Bi3SbO2S4 [Cm] | r2SCAN+D3(BJ)-ATM | theoretical band gap: 1.65 eV
GaB$_4$P$_5$ [R3m] | HISS (remark: doubtful) | theoretical band gap: 0.47 eV
Ag$_2$Ga$_2$S$_3$Te [P3m1], at 1 GPa | rVV10 | theoretical band gap: 0.00 eV
In$_2$GaP$_3$ [R3] | LC-ωPBE | theoretical band gap: 6.26 eV